First-principles data

- BHg2LiSe4 (I-4, no. 82), +1.5% equibiaxial strain in (001): optB88-vdW energy difference ΔE with respect to the unstrained lattice 1.821 meV/atom, mean in-plane normal stress in the tension-positive convention 0.775 GPa
- wurtz-stannite Cu2MgSe4Si, shear strain of +6.75% between the [010] and [100] directions: vdW-DF3-opt1 energy difference ΔE with respect to the unstrained lattice 6.614 meV/atom, shearing stress 1.442 GPa
- ordered Hg0.25Cd0.75O (Pmmm, no. 47), -1.5% [010] uniaxial strain: PBEsol energy difference ΔE with respect to the unstrained lattice 0.984 meV/atom, uniaxial stress σ (positive in tension) -1.632 GPa
- Ag4AuSn (C2), -3.6% uniaxial strain along [001], other dimensions held: PET-MAD-S 1.6 (machine-learned potential) energy difference ΔE with respect to the unstrained lattice 11.48 meV/atom, uniaxial stress σ (positive in tension) -5.860 GPa
- Cu4K4S3Se (Imm2, no. 44), -1.2% equibiaxial strain in (010): PBEsol energy difference ΔE with respect to the unstrained lattice 3.177 meV/atom, mean in-plane normal stress in the tension-positive convention -2.018 GPa
- Al2GaN4Sc (Cmmm, no. 65), (100) in-plane biaxial strain of +2%, no out-of-plane cell relaxation: PBEsol energy difference ΔE with respect to the unstrained lattice 13.30 meV/atom, mean in-plane normal stress in the tension-positive convention 11.12 GPa
- moissanite-6H (CSi), +1% equibiaxial strain in (10-10): r2SCAN energy difference ΔE with respect to the unstrained lattice 3.643 meV/atom, mean in-plane normal stress in the tension-positive convention 5.559 GPa
- Al2GaInN4 (I-42m, no. 121), +2.4% equibiaxial strain in (001): mBEEF energy difference ΔE with respect to the unstrained lattice 11.18 meV/atom, mean in-plane normal stress in the tension-positive convention 5.745 GPa
- ordered Hf0.5Zr0.5O2 (P-4m2, no. 115), shear strain of +3% between the [001] and [110] directions: PET-OMAD-S (machine-learned potential) energy difference ΔE with respect to the unstrained lattice 1.134 meV/atom, shearing stress 1.049 GPa
- CdI2-type S2Si (P-3m1, no. 164), +0.5% [11-20] uniaxial strain: rev-vdW-DF2 energy difference ΔE with respect to the unstrained lattice 0.242 meV/atom, uniaxial stress σ (positive in tension) 0.923 GPa
- S2SeTeZn4 (Pm, no. 6), -1.6% [100] uniaxial strain: r2SCAN energy difference ΔE with respect to the unstrained lattice 2.040 meV/atom, uniaxial stress σ (positive in tension) -1.817 GPa
- Ga2Sb (P63/mmc, no. 194), +2.4% [0001] uniaxial strain: HSE06 (remark: doubtful) energy difference ΔE with respect to the unstrained lattice 4.175 meV/atom